Computed values

TiPt2Ni [I4/mmm] / GGA-PBEsol / volume: 13.7 Å³/atom
Fe2AlSe2 [I4/mmm] / revTPSS / formation energy: -0.02 eV/atom
Sr2Au2PAs [P-6m2] / MACE-MPA-0 (machine-learned potential) / bulk modulus: 56 GPa
Sc3Hf2ZrRu3Ir3 [Imm2] / GGA-PBEsol / volume: 16.4 Å³/atom
SnO [Pmn21] / DFT-LDA / theoretical smallest direct gap: 2.033 eV; vs experiment: SnO (P4/nmm): smallest direct gap 2.27 eV
CuSn2O3 [P4mm], uniaxial strain ∥ [110]: -1.5% / r2SCAN+D3(BJ) / lattice constant a: 3.779 Å / lattice constant c: 13.30 Å / density: 6.101 g/cm³ / mean distance to the nearest neighbour: 2.071 Å / shortest distance from Sn to its first shell of neighbours: 2.193 Å / longest distance from Sn to its first shell of neighbours: 2.230 Å
IrRh3 [Pm-3m] / PET-OMat-S (machine-learned potential) / longitudinal speed of sound in a polycrystal: 5.713 km/s / transverse speed of sound in a polycrystal: 3.291 km/s / elastic Debye temperature: 449.9 K
CaScAgTe3 [Cmcm] / HSE06 hybrid DFT / theoretical smallest direct gap: 1.188 eV
NbMoCu3Al3 [Pmm2] / GGA-PBEsol / volume: 14.1 Å³/atom
YOI [R-3m], +2.4% biaxial strain in the (0001) plane, other dimensions held / r2SCAN+rVV10 / theoretical band gap: 2.71 eV
La2Ag3Ni [Pmm2] / r2SCAN+rVV10 / formation energy: -0.22 eV/atom
MoFeIr2 [P4/mmm] / GGA-PBEsol / elastic constant C13: 239.2 GPa / elastic constant C33: 554.3 GPa / elastic constant C44: 250.4 GPa / Poisson's ratio (Hill average): 0.245 / longitudinal speed of sound in a polycrystal: 6.136 km/s / transverse speed of sound in a polycrystal: 3.567 km/s
In5GaP6 [P3m1] / r2SCAN meta-GGA / lattice constant a: 4.113 Å / lattice constant c: 20.33 Å / density: 4.626 g/cm³ / mean distance to the nearest neighbour: 2.504 Å
LiNO3 [R-3c], uniaxial strain ∥ [1-100]: +0.5% / SCAN (remark: doubtful) / hole mass (harmonic mean over directions): 3.631 m_e
TaV3Ni4 [Pmm2] / r2SCAN meta-GGA / formation energy: -0.17 eV/atom
RuAlC [P21/m] / BLYP / theoretical band gap: 0.00 eV
Na2LiVH6 [Fm-3m] / r2SCAN meta-GGA / volume: 10.3 Å³/atom
HgZn3Se4 [P-4m2] / PET-OMat-S (machine-learned potential) / formation energy: -0.57 eV/atom
AgCu5P [P4/mmm], (100) in-plane biaxial strain of +1.2% / GGA-PBEsol / density of states within about 0.2 eV of the Fermi level: 0.349 states/eV per atom / energy relative to the unstrained cell: 1.820 meV/atom / mean in-plane stress, positive in tension: 1.934 GPa
Mg3CdAg2 [P4/mmm] / SevenNet-0 (machine-learned potential) (remark: doubtful: it relaxed to a cell whose proportions differ from the given one's by over 8%) / formation energy: -0.19 eV/atom
SrPdIn3Ga [Cm], -0.5% uniaxial strain along [010] / HSE06 hybrid DFT / volume: 23.5 Å³/atom
TiMo3Si8 [Pm] / r2SCAN meta-GGA / density of states within about 0.4 eV of the Fermi level: 0.322 states/eV per atom
Nb3MoAl4 [P-1] / SevenNet-0 (machine-learned potential) / volume: 16.6 Å³/atom
Ru4AgPt3Al8 [I4/mmm] / PET-OMat-S (machine-learned potential) / formation energy: -0.78 eV/atom
Pb5CdSe6 [C2/m] / SCAN (remark: doubtful) / mean electron effective mass: 0.19 m_e
Ti5Mo3 [P4/mmm], uniaxial strain ∥ [001]: -0.75% / PBEsol+DMFT / largest lasting moment of a d shell in the paramagnet: 0.190 μB / largest instantaneous moment of a d shell: 1.764 μB / mass enhancement of the quasiparticles: 1.170
Pd7Al [I4/mmm] / SevenNet-l3i5 (machine-learned potential) / shear modulus (Hill average): 48.19 GPa / Young's modulus (Hill average): 132.6 GPa / elastic constant C11: 207.5 GPa / elastic constant C12: 163.9 GPa / elastic constant C13: 160.2 GPa / elastic constant C33: 222.1 GPa
Y4AuZn [P4/mmm], +2.4% biaxial strain in the (001) plane / GGA-PBEsol / volume: 25.7 Å³/atom
Hg2PbS3 [P-3m1] / SCAN / density of states within about 0.2 eV of the Fermi level: 0.130 states/eV per atom
Ga2BN3 [Imm2], at 10 GPa / MACE-MPA-0 (machine-learned potential) (remark: without LO-TO splitting) / highest zone-center phonon frequency: 896 cm-1
Sn4S3Te [Amm2], (100) in-plane biaxial strain of -0.8% / SevenNet-0 (machine-learned potential) / volume: 27.7 Å³/atom
VAu2 [Immm] / DFT-LDA (remark: not the ground state) / density of states within about 0.2 eV of the Fermi level: 1.166 states/eV per atom / mean Fermi velocity: 2.157 10⁵ m/s / spin polarisation near the Fermi level: 71.28 % / largest spin moment on one atom: 1.630 μB